Computed values

Within DFT (PBEsol), F substituting for S (6-fold site) in V3S4 (P63/m) (1 in 16) (remark: doubtful: the cell isn't fully relaxed) is found to have a DOS within ~0.4 eV of EF of 0.581 states/eV per atom.
N substituting for C in UB2C (R-3m) (1 in 6) was studied in hybrid DFT (HSE06), where its DOS within ~0.4 eV of EF equals 0.260 states/eV per atom, its spin polarization around the Fermi energy equals 12.61 %, its net magnetic moment of the simulation cell (spin only) equals 11.61 μ_B and its largest local spin magnetic moment μ_spin equals 1.731 μ_B.
Within GAM, neutral interstitial Sb in ordered Ca4Sb2.5P0.5 (I-4) (28-atom host supercell) is found to have a DOS within ~0.4 eV of EF of 0.429 states/eV per atom.
Within DFT (PBEsol), intermetallic FeIr4Co3 (C2/m) (remark: doubtful: it relaxed to a cell whose proportions differ from the given one's by over 8%) is found to have a DOS within ~0.4 eV of EF of 1.300 states/eV per atom, a spin polarization around the Fermi energy of 2.11 % and a largest local spin magnetic moment μ_spin of 2.025 μ_B.
Within N12, Sn-site vanadium (6-fold site) in intermetallic Pt2Sn3 (P6_3/mmc) (with 16.7% vanadium) is found to have a DOS within ~0.4 eV of EF of 0.598 states/eV per atom, a spin polarization around the Fermi energy of 22.64 %, a net magnetic moment of the simulation cell (spin only) of 0.984 μ_B and a largest local spin magnetic moment μ_spin of 1.197 μ_B.
Bi-site Sn in intermetallic YAuBi2 (P4/mmm) (substitution level 1/16) was studied in HISS, where its DOS within ~0.4 eV of EF equals 0.390 states/eV per atom.
Within HSE03, O-site As (site 2 of 6) in scandium zirconium oxide Sc3ZrO6 (P2_1/m) (substitution level 1/24) is found to have a DOS within ~0.4 eV of EF of 0.080 states/eV per atom.
Within r²SCAN+rVV10, the calcium yttrium nickel arsenide CaYNi2As2 (P6_3/mmc) is found to have a DOS within ~0.4 eV of EF of 0.501 states/eV per atom.
Within GAM, As substituting for Sn in LaScNi2Sn2 (P-3m1) (25% As) is found to have a DOS within ~0.4 eV of EF of 0.751 states/eV per atom.
Neutral interstitial Mg in magnesium titanium hydride Mg7TiH16 (Fm-3m) (24-atom host supercell) was studied in DFT (LDA), where its DOS within ~0.4 eV of EF equals 0.092 states/eV per atom, its net magnetic moment of the simulation cell (spin only) equals 0.000 μ_B and its largest local spin magnetic moment μ_spin equals 0.000 μ_B.
A neutral vanadium vacancy defect (next to 6 N) in C1 N4 Ti3 V2 (I4mm) (50-atom host supercell) was studied in optB88-vdW, where its DOS within ~0.4 eV of EF equals 0.488 states/eV per atom.
Hf2Nb3MoN6 (Amm2) was studied in TM, where its DOS within ~0.4 eV of EF equals 0.342 states/eV per atom.
Within DFT (LDA), intermetallic Mn4RhCo3 (I4/mmm) is found to have a DOS within ~0.4 eV of EF of 0.940 states/eV per atom, a spin polarization around the Fermi energy of 55.69 % and a largest local spin magnetic moment μ_spin of 2.746 μ_B.
Hf-site Nb in hafnium titanium germanide HfTiGe (P4/nmm) (substitution level 1/8) was studied in r²SCAN+SOC, where its DOS within ~0.4 eV of EF equals 0.706 states/eV per atom.
the lanthanum aluminum germanide La3Al4Ge2 (C2/m) was studied in DFT (r2SCAN), where its DOS within ~0.4 eV of EF equals 0.354 states/eV per atom.
Within hybrid DFT (HSE06), Ag2Cu5Al5 (P3m1) is found to have a DOS within ~0.4 eV of EF of 0.258 states/eV per atom.
Within DFT (r2SCAN), Au-site Pd in intermetallic BaMg2Au (R3m) (substitution level 1/8) is found to have a DOS within ~0.4 eV of EF of 0.660 states/eV per atom.
intermetallic LaRh2CoGa4 (R-3m) was studied in DFT (r2SCAN), where its DOS within ~0.4 eV of EF equals 0.453 states/eV per atom.
Cu-site Pd (site 1 of 3) in intermetallic Co6NiCu3 (P3m1) (with 16.7% palladium) was studied in DFT (r2SCAN), where its DOS within ~0.4 eV of EF equals 0.730 states/eV per atom, its spin polarization around the Fermi energy equals -61.45 %, its net magnetic moment of the simulation cell (spin only) equals 23.23 μ_B and its largest local spin magnetic moment μ_spin equals 1.980 μ_B.
intermetallic Ir2Al3 (P-3m1) was studied in DFT (r2SCAN), where its DOS within ~0.4 eV of EF equals 0.469 states/eV per atom.
A neutral interstitial H atom in intermetallic Mg14ZnGa (P-6m2) (48-atom host supercell) was studied in WC, where its DOS within ~0.4 eV of EF equals 0.362 states/eV per atom.
Within DFT (LDA), Sc-site Mo (next to 3 C) in C3 O1 Sc8 (R-3m) (substitution level 1/16) is found to have a DOS within ~0.4 eV of EF of 0.745 states/eV per atom.
Within DFT (r2SCAN), intermetallic Mg2La3In4 (C2/m) is found to have a DOS within ~0.4 eV of EF of 0.589 states/eV per atom.
A neutral Ta vacancy (site 2 of 2) in HfTa3C4 (Cmmm) (32-atom cell) was studied in LAK, where its DOS within ~0.4 eV of EF equals 0.214 states/eV per atom.
Within DFT (PBEsol), Sn-site Ga (site 2 of 4) in Ge5 Si3 Sn4 (Cm) (with 12.5% gallium) is found to have a DOS within ~0.4 eV of EF of 0.136 states/eV per atom.
Within DFT (r2SCAN), the titanium iridium germanide TiIrGe (P-62c) is found to have a DOS within ~0.4 eV of EF of 0.372 states/eV per atom.
Within r²SCAN+rVV10, the hafnium titanium phosphide HfTiP (P31m) is found to have a DOS within ~0.4 eV of EF of 0.794 states/eV per atom.
Within AM05, Al-site Sn in intermetallic Pt3Al (P4/mbm) (substitution level 1/8) is found to have a DOS within ~0.4 eV of EF of 0.524 states/eV per atom.
Within OFR2, Zr2WTi2C5 (R3m) is found to have a DOS within ~0.4 eV of EF of 0.256 states/eV per atom.
Ga substituting for Ge (4-fold site) in Sr2Au4Ge3As (C222) (1 in 9) was studied in r²SCAN+rVV10+SOC, where its DOS within ~0.4 eV of EF equals 0.364 states/eV per atom.
Within DFT (r2SCAN), a neutral O vacancy in LuLaO2 (R-3m) (28-atom cell) is found to have a DOS within ~0.4 eV of EF of 0.247 states/eV per atom.
Within DFT (LDA), Mn-site Sb in manganese nickel sulfide MnNi3S4 (P-43m) (substitution level 1/4) is found to have a DOS within ~0.4 eV of EF of 0.737 states/eV per atom.